Simulation summary

gas-phase dissociative ionization e⁻ + AlCl(NEtMe) → Al(NEtMe) + Cl⁺ + 2 e⁻; PBE0-D3(BJ)//ωB97X-D3(BJ) (remark: not checked against measurements); 0 K thermochemical limit for the reaction: 16.40 eV